First-principles data

r2SCAN meta-GGA run on orthorhombic PbLa₃VO₈ in Cmcm, orthorhombic finished: ⟨q_Bader⟩(Pb) = 1.32 e, ⟨q_Bader⟩(La) = 2.16 e, ⟨q_Bader⟩(V) = 2.22 e, ⟨q_Bader⟩(O) = -1.25 e
r2SCAN meta-GGA run on CaCePt4 in F-43m finished: ⟨q_Bader⟩(Ca) = 1.39 e, ⟨q_Bader⟩(Ce) = 1.56 e, ⟨q_Bader⟩(Pt) = -0.74 e